Calculated properties

With r2SCAN+rVV10, we obtain for Ba2AgBiO6 in Fm-3m, #225 a density of 7.71 g/cm³, an energy above competing phases of 37 meV/atom, a cohesive energy of 4.46 eV/atom and a states at Fermi level of 0.24 per eV per atom.
Calculations on SrScHf2N4 in R-3m, #166 with DFT (PBEsol) yield a density of 9.04 g/cm³, an energy above competing phases of -4 meV/atom and a states at Fermi level of 0.16 per eV per atom.
Calculations on V2MnSi6 in C222, #21 with r2SCAN meta-GGA yield a density of 4.96 g/cm³, an energy above competing phases of 22 meV/atom, a cohesive energy of 4.88 eV/atom and a states at Fermi level of 0.24 per eV per atom.
Calculations on Sc17RuMo2SbO36 in P1 with r2SCAN meta-GGA yield a density of 4.54 g/cm³, an energy above competing phases of 28 meV/atom and a cohesive energy of 6.67 eV/atom.
Calculations on ZrMnSi in P-62m with r2SCAN meta-GGA yield a density of 5.92 g/cm³, an energy above competing phases of 10 meV/atom, a cohesive energy of 5.29 eV/atom and a states at Fermi level of 0.40 per eV per atom.
With r2SCAN meta-GGA, we obtain for La2AlRuO6 in P21/c, #14 a density of 7.08 g/cm³, an energy above competing phases of 51 meV/atom and a cohesive energy of 6.46 eV/atom.
Calculations on TiRe2O6 in Pbcn with r2SCAN+U yield a density of 9.13 g/cm³ and an energy above competing phases of 79 meV/atom.
With r2SCAN meta-GGA, we obtain for W2O3(BO3)2 in R-3c, #167 a density of 5.67 g/cm³, an energy above competing phases of 79 meV/atom and a cohesive energy of 6.47 eV/atom.
With DFT-LDA, we obtain for Zr26N27 in Fm-3m, #225 a density of 7.34 g/cm³, an energy above competing phases of -2 meV/atom and a states at Fermi level of 0.28 per eV per atom.
With r2SCAN+rVV10, we obtain for strontium pernitride in I4/mmm, #139 a density of 4.21 g/cm³, an energy above competing phases of -204 meV/atom and a cohesive energy of 4.58 eV/atom.
Calculations on Cd3Ga2Te2O12 in I41/acd, #142 with r2SCAN meta-GGA yield a density of 6.34 g/cm³, an energy above competing phases of 75 meV/atom and a cohesive energy of 3.91 eV/atom.
With r2SCAN meta-GGA, we obtain for ordered CuSe0.5S0.5 in P-3m1, #164 a density of 5.15 g/cm³, an energy above competing phases of 111 meV/atom, a cohesive energy of 3.46 eV/atom and a states at Fermi level of 0.83 per eV per atom.
With r2SCAN+D4, we obtain for hafnium(IV) telluride in P-3c1, #165 a density of 7.21 g/cm³, an energy above competing phases of 17 meV/atom and a states at Fermi level of 0.09 per eV per atom.
With r2SCAN meta-GGA, we obtain for NaRh3O6 in Cmcm, #63 a density of 5.37 g/cm³, an energy above competing phases of 87 meV/atom, a cohesive energy of 4.49 eV/atom and a states at Fermi level of 0.69 per eV per atom.
Calculations on AgSbTeO6 in P-31c with r2SCAN meta-GGA yield a density of 6.06 g/cm³, an energy above competing phases of -23 meV/atom and a cohesive energy of 3.82 eV/atom.
Calculations on ordered Hg0.5Zn0.5Sn0.5Ge0.5P2 in I-4, #82 with r2SCAN+rVV10 yield a density of 5.43 g/cm³, an energy above competing phases of 26 meV/atom and a cohesive energy of 3.16 eV/atom.
With r2SCAN meta-GGA, we obtain for Ta48MnSi15 in P1, #1 a density of 14.09 g/cm³, an energy above competing phases of 81 meV/atom, a cohesive energy of 7.49 eV/atom and a states at Fermi level of 0.51 per eV per atom.
Calculations on zinc fluoroberyllate in P3121, #152 with r2SCAN meta-GGA yield a density of 3.29 g/cm³, an energy above competing phases of 77 meV/atom and a cohesive energy of 4.43 eV/atom.
Calculations on KH2S3 in P-1, #2 with r2SCAN meta-GGA yield a density of 1.73 g/cm³, an energy above competing phases of 16 meV/atom and a cohesive energy of 2.88 eV/atom.
With r2SCAN+U+rVV10, we obtain for O1-cobalt(IV) oxide a density of 5.11 g/cm³ and an energy above competing phases of 201 meV/atom.
With r2SCAN meta-GGA, we obtain for Yb4SiTe2 in I-42d, #122 a density of 8.46 g/cm³, an energy above competing phases of 67 meV/atom and a cohesive energy of 3.70 eV/atom.
With r2SCAN meta-GGA, we obtain for Ir10Cu2Au16Be12Cd2Al3 in C2/m, #12 a density of 15.11 g/cm³, an energy above competing phases of 15 meV/atom, a cohesive energy of 4.70 eV/atom and a states at Fermi level of 0.21 per eV per atom.
With r2SCAN meta-GGA, we obtain for Ti25N26 in R-3m, #166 a density of 5.36 g/cm³, a cohesive energy of 6.62 eV/atom and a states at Fermi level of 0.41 per eV per atom.
Calculations on Al2Cr2O9 in P-3m1, #164 with r2SCAN+rVV10 yield a density of 2.29 g/cm³, an energy above competing phases of 88 meV/atom and a cohesive energy of 5.38 eV/atom.